{"compound": "(0001)-oriented hexagonal La2O3 with a hydroxylated surface carrying 10.0 OH sites per nm²", "system": "surface O atom (bonded to 2 La, and to Hf of the adsorbate; 0.2 Å below the adsorbate-free surface's top heavy atom; one of 2 alike) beside the adsorbed product of the step O-H* + O-Hf(NMe2)3* → (O)2Hf(NMe2)2* + HNMe2 (earlier: Hf(NMe2)4 binds at O-H and loses NMe2 as HNMe2), coverage 0.83 per nm²", "method": "r2SCAN+rVV10", "remark": "one of several forms of this termination; the surface is metastable, as it has a lower form; the product may have lower forms", "smallest bond length d(O–La) [Å]": 2.43, "length of the longest oxygen–lanthanum bond [Å]": 2.48, "surface–adsorbate O–Hf bond length [Å]": 1.96}